According to r²SCAN, Sb substituting for Bi (5-fold site) in SrPd2Bi2 [P-1] (1 in 12) has a density of electronic states g(E) within roughly 0.4 eV on either side of the Fermi level of 0.446 states/eV per atom.
At the HSE06 level, neutral V_N (site 1 of 2) in tetragonal In8N3As5 [I-4m2, no. 119] (32-atom cell) shows a density of electronic states g(E) within roughly 0.4 eV on either side of the Fermi level of 0.136 states/eV per atom.
At the PBEsol+D3 level, Ag_Au in L10 AuCu (25% Ag) shows a density of electronic states g(E) within roughly 0.4 eV on either side of the Fermi level of 0.280 states/eV per atom.
According to r²SCAN, a neutral Te vacancy (next to 1 Ag and 3 Ga) in AgGaTe2 [R3m] (28-atom cell) has a density of electronic states g(E) within roughly 0.4 eV on either side of the Fermi level of 0.433 states/eV per atom.
According to r2SCAN+D3(BJ), Mg3ZnIn2 [P4/mmm] has a density of electronic states g(E) within roughly 0.4 eV on either side of the Fermi level of 0.366 states/eV per atom.
According to r²SCAN, Ni_Co in hexagonal Sc2CoAl3 [P63/mmc, no. 194] (25% Ni) has a density of electronic states g(E) within roughly 0.4 eV on either side of the Fermi level of 0.682 states/eV per atom.
At the r²SCAN level, rhombohedral CuRh5Al9 [R3, no. 146] shows a density of electronic states g(E) within roughly 0.4 eV on either side of the Fermi level of 0.412 states/eV per atom and an alloy formation enthalpy from the P-3m1 parent compounds Cu2Al3 and Rh2Al3 of -42.42 meV/atom.
According to GGA-PBEsol, a neutral W-on-Cu antisite in W2CoPt4Cu [P4/mmm] (32-atom cell) has a density of electronic states g(E) within roughly 0.4 eV on either side of the Fermi level of 1.105 states/eV per atom, a net spin magnetisation per cell of 0.000 Bohr magnetons and a maximum local spin moment of 1.196 Bohr magnetons.
According to MN12-SX, AlB2-type tungsten diboride has a density of electronic states g(E) within roughly 0.4 eV on either side of the Fermi level of 0.352 states/eV per atom.
According to r²SCAN, hexagonal Hf4AlC2Sb [P-6m2, no. 187] has a density of electronic states g(E) within roughly 0.4 eV on either side of the Fermi level of 0.348 states/eV per atom.
At the GGA-PBEsol level, HfRuCo2B [P2/m] shows a density of electronic states g(E) within roughly 0.4 eV on either side of the Fermi level of 0.507 states/eV per atom, a spin polarization near the Fermi level of -24.10 % and a maximum local spin moment of 0.492 Bohr magnetons.
At the LDA level, a neutral Si-on-Hf antisite in HfCoSi [Pnma] (24-atom cell) shows a density of electronic states g(E) within roughly 0.4 eV on either side of the Fermi level of 0.679 states/eV per atom.
At the HSEsol level, monoclinic Zr5N5O2 [C2/m, no. 12] shows a density of electronic states g(E) within roughly 0.4 eV on either side of the Fermi level of 0.082 states/eV per atom.
According to GGA-PBEsol, Au_Pd (4-fold site) in trigonal palladium silicide [P31m, no. 157] (1 in 18) has a density of electronic states g(E) within roughly 0.4 eV on either side of the Fermi level of 0.179 states/eV per atom.
At the LDA level, rhombohedral niobium disulphide [R-3m, no. 166] shows a density of electronic states g(E) within roughly 0.4 eV on either side of the Fermi level of 0.526 states/eV per atom.
At the AM05 level, trigonal Sn3Ge7Si2 [P3m1, no. 156] (remark: doubtful) shows a density of electronic states g(E) within roughly 0.4 eV on either side of the Fermi level of 0.193 states/eV per atom.
According to r2SCAN+D4+SOC, Cu substituting for Mg in MgAuAg3 [C2/c] (1 in 6) has a density of electronic states g(E) within roughly 0.4 eV on either side of the Fermi level of 0.259 states/eV per atom.
According to v2-sregTM, Al substituting for Ge (site 2 of 4) in Zr2CuGe4 [Cmcm] (12.5% Al) has a density of electronic states g(E) within roughly 0.4 eV on either side of the Fermi level of 0.339 states/eV per atom.
At the r²SCAN level, Zn substituting for Au in Au2In3Sb [P-4m2] (1 in 8) shows a density of electronic states g(E) within roughly 0.4 eV on either side of the Fermi level of 0.348 states/eV per atom.
According to HSE06, Br_I in rhombohedral Na2TcI6 [R-3, no. 148] (1 in 24) (remark: doubtful: the cells may be in different spin or electronic states, so their differences needn't come from the stated change) has a density of electronic states g(E) within roughly 0.4 eV on either side of the Fermi level of 0.458 states/eV per atom.
According to r²SCAN, neutral V_Co in tetragonal Fe2CoSnN [P4/mmm, no. 123] (30-atom cell) has a density of electronic states g(E) within roughly 0.4 eV on either side of the Fermi level of 0.622 states/eV per atom, a spin polarization near the Fermi level of -34.55 %, a net spin magnetisation per cell of 29.9 Bohr magnetons and a maximum local spin moment of 2.317 Bohr magnetons.
According to optB86b-vdW, neutral v_Co in cubic HfVCo4 [F-43m, no. 216] (24-atom cell) has a density of electronic states g(E) within roughly 0.4 eV on either side of the Fermi level of 1.542 states/eV per atom.
According to GGA-PBEsol, Cu_Fe in hcp iron (1 in 36) (remark: doubtful) has a density of electronic states g(E) within roughly 0.4 eV on either side of the Fermi level of 1.215 states/eV per atom, a spin polarization near the Fermi level of 1.91 % and a maximum local spin moment of 0.952 Bohr magnetons.
At the GAM level, TiMn2Ge [Fm-3m] (remark: doubtful) shows a density of electronic states g(E) within roughly 0.4 eV on either side of the Fermi level of 0.758 states/eV per atom, a spin polarization near the Fermi level of -20.43 % and a maximum local spin moment of 3.022 Bohr magnetons.
According to r²SCAN, a neutral Sc-on-Ge antisite in Sc3Fe4Ge2Si2 [Immm] (33-atom cell) (remark: not the ground state) has a density of electronic states g(E) within roughly 0.4 eV on either side of the Fermi level of 0.627 states/eV per atom, a spin polarization near the Fermi level of -28.61 %, a net spin magnetisation per cell of 22.96 Bohr magnetons and a maximum local spin moment of 2.450 Bohr magnetons.
According to HSE06, orthorhombic Zr2Ru3NiGe3 [Amm2, no. 38] has a density of electronic states g(E) within roughly 0.4 eV on either side of the Fermi level of 0.444 states/eV per atom.
According to HSE06, tetragonal ScBiSe [P4/nmm, no. 129] has a density of electronic states g(E) within roughly 0.4 eV on either side of the Fermi level of 0.431 states/eV per atom.
According to LDA, NiAs-type aluminium phosphide has a density of electronic states g(E) within roughly 0.4 eV on either side of the Fermi level of 0.193 states/eV per atom.
At the r2SCAN+SOC level, orthorhombic Sc8Sn2SeS5 [Immm, no. 71] shows a density of electronic states g(E) within roughly 0.4 eV on either side of the Fermi level of 0.436 states/eV per atom.
At the r²SCAN level, Ge_Si (site 1 of 2) in tetragonal MoSi7C8 [I-4m2, no. 119] (1 in 14) shows a density of electronic states g(E) within roughly 0.4 eV on either side of the Fermi level of 0.069 states/eV per atom, a spin polarization near the Fermi level of 49.34 %, a net spin magnetisation per cell of 3.961 Bohr magnetons and a maximum local spin moment of 1.100 Bohr magnetons.
At the r²SCAN level, neutral Fe_Co in cubic TaFeCo4 [F-43m, no. 216] (24-atom cell) shows a density of electronic states g(E) within roughly 0.4 eV on either side of the Fermi level of 0.985 states/eV per atom, a spin polarization near the Fermi level of -55.27 %, a net spin magnetisation per cell of 35.37 Bohr magnetons and a maximum local spin moment of 2.995 Bohr magnetons.
At the LDA level, MgIn5Se8 [I-4m2] shows a density of electronic states g(E) within roughly 0.4 eV on either side of the Fermi level of 0.215 states/eV per atom.